Computed values

polar orthorhombic (Pca21) HfO2 with Si on 6.25% of the cation sites, stress-free, one quasi-random Hf30Si2O64 cell, lowest unconstrained path found for polarization reversal in 32 formula units by HSE06 on r2SCAN+rVV10 geometries => computed E_gap (at the transition state) 6.07 eV
polar Pca2₁ ZrO2 containing Sr on 3.12% of cation sites together with compensating O-site vacancies on 1.56% of O sites, (111) film at -2% biaxial strain, one quasi-random Zr31SrO63 cell, lowest unconstrained path found for polarization reversal in 32 formula units by HSE06 on r2SCAN+rVV10 geometries => computed E_gap (at the transition state) 5.18 eV
non-polar orthorhombic Hf0.5Zr0.5O2 (space group Pbcn) doped with 6.25 cat.% Ce, clamped to the polar phase's (001) plane at 0% biaxial strain, in its own lowest orientation, one quasi-random Hf15Zr15Ce2O64 cell by HSE06 on r2SCAN+rVV10 geometries (remark: not checked against measurements) => computed E_gap (counting any defect levels) 4.11 eV
polar Pca2₁ HfO2 containing Nd on 6.25% of cation sites together with compensating O-site vacancies on 1.56% of O sites, (111) film at +2% biaxial strain, one quasi-random Hf30Nd2O63 cell by HSE06 on r2SCAN+rVV10 geometries (remark: not checked against measurements; 4f levels left out) => computed E_gap (counting any defect levels) 5.02 eV